Formula & Symmetry & Case & Functional & Remark & Result \\
\hline
Ca$_3$MgO$_4$ & Cmmm & -0.8% uniaxial deformation along [001] & DFT-HSE06 & - & calculated minimum direct energy gap 5.605 eV \\
Mg2CdZnSe4 & Cm & - & DFT-PBEsol & - & formation energy from the elements -0.90 eV/atom \\
CdSnS$_2$ & C2/m & lattice parameters set to PbSnS$_2$ values & DFT-r2SCAN & - & nearest-neighbor distance averaged over all atoms 2.777 Å; average distance from the Cd site to its 6 nearest neighbors 2.898 Å \\
Na4BaAs2 & R-3m & - & DFT-HSE06 & - & calculated bandgap 1.20 eV \\
Mg$_5$S$_4$Te & I-4m2 & - & HISS & - & calculated bandgap 2.90 eV \\
InAlS3 & R32 & - & PET-OMAD-S (machine-learned potential) & - & elastic stiffness constant C$_{44}$ 30.99 GPa; VRH Poisson's ratio 0.322; longitudinal sound speed in the polycrystalline material 5.804 km s⁻¹; S-wave velocity of the polycrystalline material 2.973 km s⁻¹; Debye temperature (elastic) 368.5 K \\
SrAl$_2$TiO$_6$ & R-3 & lattice parameters set to BaAl$_2$TiO$_6$ values & DFT-HSE06 & - & calculated minimum direct energy gap 5.086 eV \\
SrPdSb & P-6m2 & - & DFT-r2SCAN & - & phonon-induced electrical resistivity parallel to the basal plane at room temperature 15.35 μΩ cm; c-axis resistivity due to electron-phonon scattering at room temperature 80.78 μΩ cm; λ$_{ep}$ 0.431; electronic mean free path at room temperature 7.897 nm \\
BeLiVO4 & I-4 & - & DD-RSH-CAM & - & calculated minimum direct energy gap 7.582 eV \\
K$_2$NaLiTe$_2$ & P-4m2 & - & PET-MAD-S 1.6 (machine-learned potential) & - & volume 32.3 Å3/atom \\
NiSc$_2$O & R3m & - & DFT-PBEsol & - & bulk modulus B$_0$ 131 GPa \\
Ca3GaO & Pm-3m & -1.6% biaxial strain in the (001) plane & DFT (LDA) & doubtful: the k-mesh, or the interpolation on it, may be too coarse & volume 20.0 Å3/atom \\
Ba$_2$SnGe & Amm2 & - & DFT-r2SCAN & - & volume 36.6 Å3/atom \\
Sc$_2$HfRh$_2$ & P-3m1 & - & DFT-r2SCAN & - & volume 19.7 Å3/atom \\
Mn3Pb & P63/mmc & - & DFT-r2SCAN & - & volume 18.2 Å3/atom \\
Ga$_3$AlPAs$_3$ & Pmm2 & -0.75% uniaxial deformation along [010] & DFT-r2SCAN & - & unit-cell edge length a 3.976 Å; b-axis lattice constant 3.946 Å; c-axis lattice parameter 11.25 Å; crystal density 4.629 g cm⁻³; nearest-neighbor distance averaged over all atoms 2.420 Å; shortest As–neighbor distance in the first coordination shell 2.438 Å \\